## W(110) (clean surface), tetrakis(ethylmethylamido)hafnium adsorbed on a full inhibitor layer of butanethiol (bound by BuSH → C4H9* + S* + ½ H2; 2.7 per nm²), less one molecule per cell,, surface cell area 1.48 nm²
r²SCAN+rVV10 results
nearest-neighbor distance from the molecule's H to surface W: 2.23 angstrom
height of the precursor Hf atom above the topmost heavy atom of the undisturbed layer: 1.3 angstrom
Bader charge of the adsorbate: -0.02 e